Simulation summary

LDA gives monoclinic Si<sub>2</sub>GeO<sub>6</sub> (space group C2) (remark: doubtful) a hole conductivity effective mass (directional harmonic mean) of 3.225 m0.
GGA-PBEsol gives rhombohedral LuYO<sub>3</sub> (space group R-3c) a hole conductivity effective mass (directional harmonic mean) of 0.855 m0.
GGA-PBE predicts that CdZn4S5 (space group R3m) (+1.2% biaxial strain in the (10-10) plane) has a hole conductivity effective mass (directional harmonic mean) of 0.562 m0, a strain-induced change in total energy of 2.355 meV/atom and an average in-plane stress (tensile positive) of 1.406 GPa.
AM05 gives orthorhombic VNa<sub>3</sub>As<sub>2</sub>Cl<sub>2</sub> (space group Fmm2) (at 2 GPa) a hole conductivity effective mass (directional harmonic mean) of 0.371 m0.